Task: estimate the r²SCAN result for ITeY (P4/nmm).
Answer: effective mass of electrons 0.47 m_0

Task: estimate the HSE06 result for RbSr2TaO5 (rubidium strontium tantalum oxide) (Immm).
Answer: effective mass of electrons 1.33 m_0

Task: estimate the r²SCAN result for BaNa2S4Si (I-42m).
Answer: effective mass of electrons 0.48 m_0

Task: estimate the HSE06 result for As2Be2BiGe2P (C2).
Answer: effective mass of electrons 0.38 m_0

Task: estimate the TASK result for NaLiBe2Sb2 (sodium lithium beryllium antimonide) (P-3m1) (remark: doubtful).
Answer: effective mass of electrons 0.38 m_0

Q: What does GGA-PBEsol give for Ag2ZnHfTe4 (silver zinc hafnium telluride) (I-4)?
A: The effective mass of electrons is 0.45 m_0.

Task: estimate the GGA-PBEsol result for NaCa2BiO (sodium calcium bismuth oxide) (P4/mmm).
Answer: effective mass of electrons 0.12 m_0

Task: estimate the TASK result for CsKO (R3m).
Answer: effective mass of electrons 0.55 m_0

Task: estimate the r²SCAN result for YNbO4 (yttrium niobium oxide) (C2/m).
Answer: effective mass of electrons 1.25 m_0

Task: estimate the LDA result for CsSiTe3 (P-1) (remark: doubtful: it relaxed to a cell whose proportions differ from the given one's by over 8%).
Answer: effective mass of electrons 0.54 m_0

Q: What does PBEsol+D3(BJ) give for MgLiCuSnSe4 (I-4)?
A: The effective mass of electrons is 0.12 m_0.

Task: estimate the r²SCAN+rVV10 result for SrTl2O2 (R-3m).
Answer: effective mass of electrons 0.26 m_0

Task: estimate the GGA-PBEsol result for FrKCl2 (R-3m).
Answer: effective mass of electrons 0.38 m_0

Task: estimate the HSE06 result for Ba4Cl5P (Immm).
Answer: effective mass of electrons 0.52 m_0

Q: What does r²SCAN give for CsCaAt3 (P63/mmc)?
A: The effective mass of electrons is 0.28 m_0.

Task: estimate the LDA result for CaZnO2 (calcium zinc oxide) (Pnma).
Answer: effective mass of electrons 0.34 m_0